Computed values

At the r2SCAN level, MgPtAgIn (No. 216) shows an average volume per atom of 17.5 Å³ per atom.
At the r2SCAN level, Zr6ZnAl (No. 123) shows a plasma energy of 3.39 eV, a Fermi-surface rms average of v_F of 3.13 ×10⁵ m/s, a ρ_0 × λ of 14.5 ×10⁻¹⁶ Ω m², a minimum plasma frequency of 3.34 eV, an ω_p,max of 3.48 eV and a figure of merit ρλ along the optimal transport axis of 13.9 ×10⁻¹⁶ Ω m².
According to r2SCAN, La3Ag4Si2 (No. 12) has a zz component of the Si electric-field-gradient tensor in its principal axis system of 0.86 ×10²¹ V/m² and a Si-site field-gradient asymmetry parameter of 1.
At the r2SCAN+rVV10 level, Rb3U2PuS6 (No. 12) shows an avg. Bader charge (Rb) of 0.79 e, an avg. Bader charge (U) of 1.96 e, an avg. Bader charge (Pu) of 1.73 e and an avg. Bader charge (S) of -1.34 e.
According to r2SCAN, HfRh5Zn4 (No. 123) has a plasma energy of 5.13 eV, a Fermi-surface rms average of v_F of 6.34 ×10⁵ m/s, a ρ_0 × λ of 12.2 ×10⁻¹⁶ Ω m², a minimum plasma frequency of 4.68 eV, an ω_p,max of 5.35 eV and a figure of merit ρλ along the optimal transport axis of 11.2 ×10⁻¹⁶ Ω m².
At the r2SCAN level, Pd7ZnBi2As2 (No. 12) shows a zz component of the Bi electric-field-gradient tensor in its principal axis system of -21.5 ×10²¹ V/m², a Bi-site field-gradient asymmetry parameter of 0.26, a Bi quadrupolar coupling constant C_Q (absolute value) of 219 MHz, a Bi NQR frequency ν_NQR (highest line) of 36.3 MHz, a zz component of the As electric-field-gradient tensor in its principal axis system of -6.51 ×10²¹ V/m² and an As-site field-gradient asymmetry parameter of 0.09.
At the HSE06 level, CaZn(SO4)2 (No. 147) shows a calculated E_g (direct) of 7.56 eV and a calculated band gap with SOC of 7.26 eV.
According to r2SCAN+rVV10, PbHoInBr6 (P-31c) has a NN Ho–Br separation of 2.78 angstrom, a NN Pb–Br separation of 3.02 angstrom and a NN In–Br separation of 3.24 angstrom.
According to r2SCAN+rVV10, Na2AgSbI6 (R3) has a calculated minimum vertical band gap in the presence of SOC of 2.05 eV.
According to r2SCAN+rVV10, LaPd4Bi4 (I4/m) has a reflectance (λ = 450 nm) of 49 %, a reflectance (λ = 550 nm) of 50 %, a reflectance (λ = 633 nm) of 53 % and a reflectance (λ = 650 nm) of 53 %.
At the r2SCAN shifted to the HSE06 gap level, ternesite (Ca5Si2O8(SO4)) shows a RI (long-wavelength limit) of 1.65, an optical dielectric constant of 2.73, a n(589 nm) of 1.67, an optical birefringence (λ → ∞) of 0.004, a Δn at 589 nm of 0.004 and an Abbe's number of 66. Measurements on it find a refractive index of 1.638 (silicocarnotite type, at 589 nm, middle principal value).
According to r2SCAN+rVV10, Fr6At2Br3 (No. 12) has a N(E_F) of 0.19 per eV per atom.
At the r2SCAN level, Ti4CuAg (P4/mmm) (remark: metallic, and in good metals electrons carry most of the heat) shows a Wiedemann–Franz electronic thermal conductivity at room temperature of 18 W/mK, a K/μ of 2.38, a longitudinal wave speed c_L of 5.65 km/s, a v_t of 2.93 km/s, a Debye-averaged speed of sound of 3.28 km/s, a θ_D of 387 K and a κ_min of 1.0 W/mK.
According to r2SCAN, La6CrO12 (R-3) has a zz component of the La electric-field-gradient tensor in its principal axis system of -21.0 ×10²¹ V/m², a La-site field-gradient asymmetry parameter of 0.53, a La quadrupolar coupling constant C_Q (absolute value) of 105 MHz, a La NQR frequency ν_NQR (highest line) of 21.8 MHz, a zz component of the Cr electric-field-gradient tensor in its principal axis system of 1.32 ×10²¹ V/m² and a Cr-site field-gradient asymmetry parameter of 0.00.
At the r2SCAN level, MnRh4Al3 (No. 139) shows an average interband dielectric loss factor ε″ over the 800–2500 nm band of 24.
At the r2SCAN+U level, NaScNp2O8 (No. 65) shows a calculated band gap E_g of 1.86 eV.
At the HSE06 level, NiSe2O5 (C2/c) shows a calculated E_g (direct) of 4.50 eV.
At the r2SCAN+rVV10 level, Ba3Ge2Bi2 (Immm) shows a wavelength of the dip in R(λ) of 520 nm and a R_min at the reflectivity dip of 33 %.
At the r2SCAN+rVV10 level, NaPbScCl6 (No. 163) shows an effective mass of electrons of 26.00 mₑ.
At the r2SCAN level, Sr3PtSn2 (No. 62) shows a formation enthalpy of -0.80 eV/atom.
According to r2SCAN, Ti4O (No. 47) has a stiffness coefficient c11 of 246 GPa, a stiffness coefficient c12 of 55.7 GPa, a stiffness coefficient c13 of 83.0 GPa, a stiffness coefficient c22 of 321 GPa, a stiffness coefficient c23 of 80.3 GPa and a stiffness coefficient c33 of 311 GPa.
At the r2SCAN level, Y4PtSe3 (No. 139) shows a saturation magnetic polarisation J_s of 0.083 T and a spin polarization ratio at the Fermi level of -15 %.
According to r2SCAN+rVV10, HfTeS (No. 156) has a reflectance (λ = 450 nm) of 27 %, a reflectance (λ = 550 nm) of 46 %, a reflectance (λ = 633 nm) of 54 % and a reflectance (λ = 650 nm) of 54 %.
According to r2SCAN shifted to the HSE06 gap, La5Tc2O12 (No. 12) has a RI (long-wavelength limit) of 2.67, an optical dielectric constant of 7.15, a n(589 nm) of 2.57, an optical birefringence (λ → ∞) of 1.054, a Δn at 589 nm of 0.432 and a direct absorption onset at α = 1 μm⁻¹ of 0.64 eV.